Zr incorporated on the La sublattice in LaRu₃Si₂ (P6/mmm, no. 191) (1 out of 9) was studied in PBEsol (remark: doubtful: the cells may differ in a second way, such as a distortion that only some of them made, so their differences needn't come from the stated change), where its average nearest-neighbor distance at the 20-coordinate dopant site equals 3.266 angstrom.